Computed values

AuNi2ZrHf (space group No. 65), (001) in-plane biaxial strain of +1% by PBEsol -> energy relative to the unstrained cell 2.226 meV/atom, mean in-plane stress, positive in tension 2.373 GPa
Ag8Fe (space group I4/mmm) by PBEsol (remark: not the ground state) -> lowest optical phonon at the zone centre (negative if imaginary) 91.22 cm⁻¹
InKP2S7 (space group No. 5), external pressure of 0.5 GPa by r2SCANh -> calculated smallest direct gap 3.205 eV
ZrScP2 (space group No. 166) by PBEsol+SOC -> density of states within about 0.2 eV of the Fermi level 0.382 states/eV per atom, mean Fermi velocity 6.197 10⁵ m/s